First-principles data

SrNiCu2 [R3m], neutral point defect V_Cu (site 1 of 2), 32-atom cell, from the pure elements; HSE06 (remark: doubtful: it includes the strain energy of another functional's geometry); ΔEf: 1.19 eV
PbF3, thin (001)-oriented layer, about 9 Å thick, with Br for the outermost F; HISS; calculated electronic band gap: 3.64 eV
BaHg2Ga3 [P6/mmm]; r2SCAN; D(E) averaged from about 0.4 eV below to about 0.4 eV above EF: 0.381 states/eV per atom
Pd5AuIn6 [P2/m], neutral point defect V_Pd (site 2 of 3), 24-atom cell; r2SCAN; average outward relaxation of the first-neighbor shell around the defect: -0.036 Å; maximum change in position of a host atom: 0.115 Å